Computed values

Within r2SCAN, a neutral P vacancy (V_P) (4-fold site) in CuIr4Y2P3 (P-4m2, tetragonal) (cell size N_atoms = 40) is found to have an average outward displacement of the defect's nearest neighbors of 0.266 angstrom and a max. displacement of host atoms of 0.266 angstrom.

A15 IrTi3 was studied in rSCAN, where its density of states within about 0.4 eV of the Fermi energy equals 1.249 states/eV per atom.

HfSc2Mg (P4/mmm, tetragonal) was studied in SevenNet-0 (machine-learned potential), where its arithmetic mean of the Voigt and Reuss shear moduli equals 10.68 GPa, its Hill-averaged Young's modulus equals 30.22 GPa, its c11 equals 78.26 GPa, its c12 equals 48.35 GPa, its c13 equals 55.61 GPa and its c33 equals 60.24 GPa.

Within r2SCAN, CuAgF6 (P312, trigonal) is found to have a maximum spin magnetic moment on a single atom of 1.058 μB.

A sheet of At (Cmce) (1 layer) was studied in HSE06+D3, where its average nearest-neighbor distance equals 2.936 angstrom, its geometric thickness (center to center of the outermost atoms) equals 0.000 angstrom, its a-axis lattice constant equals 4.734 angstrom and its lattice parameter b equals 10.10 angstrom.

The (100) surface of Na2PtSe2 (Cmc21) (7.4 Å film) was studied in PBEsol, where its specific surface energy equals 0.72 J m⁻².

GaAlMn2Ge2 (Imma, orthorhombic) was studied in r2SCAN, where its total magnetic moment per atom equals 0.80 Bohr magnetons per atom.

Within r2SCAN, Co substituting for Si (next to 1 Ge, 2 Si and 1 Sn) in Si4Ge3Sn (Cmm2) (1 in 16) is found to have a total magnetic moment per cell of 1 μB and a maximum spin magnetic moment on a single atom of 1.079 μB.

A sheet of CdI2 (R-3m) (3 layers) was studied in r2SCAN+D3(BJ), where its ionisation energy equals 6.62 eV.

A substitutional Nb impurity at the Zr site (Nb_Zr) in cubic perovskite ZrBaO3 (1 in every 8 substituted) was studied in PBEsol (remark: doubtful), where its total magnetic moment per cell equals 0.331 μB and its maximum spin magnetic moment on a single atom equals 0.156 μB.

Within PBEsol+DMFT, CrRbCl3 (P-1, triclinic) (remark: not the ground state) is found to have a max. long-lived d moment (PM state) of 3.937 μB and a largest instantaneous d-shell moment m_inst of 3.991 μB.

Within r2SCAN, Ni3ZnMg4O8 (P-6m2, hexagonal) (remark: doubtful: the cell and its end members may not have kept one structure) is found to have a mixing enthalpy with respect to P3m1 MgZnO2 and P3m1 MgNiO2 of -37.61 meV/atom.